- Bi1 O4 Ru1 (space group Pbcn, #60): DFT (r2SCAN) (remark: not an altermagnet) spin polarisation of the current along its most favourable direction 0.00 %, maximum altermagnetic spin splitting 0.00 eV, average AM spin splitting 0.000 eV
- Dy1 O12 V8 (space group Imm2, #44): r2SCAN+U spin polarisation of the current along its most favourable direction 0.00 %, maximum altermagnetic spin splitting 0.00 eV, average AM spin splitting 0.000 eV
- Cu2HgO3 (space group C2/c): DFT (r2SCAN) spin polarisation of the current along its most favourable direction 0.00 %, maximum altermagnetic spin splitting 0.00 eV, average AM spin splitting 0.000 eV, energy by which the lowest altermagnetic ordering is favored over its best non-AM competitor -15.9 meV per magnetic atom
- O9 Sn1 V3 (space group Cc, #9): r2SCAN+U (remark: not an altermagnet) spin polarisation of the current along its most favourable direction 0.00 %, maximum altermagnetic spin splitting 0.00 eV, average AM spin splitting 0.000 eV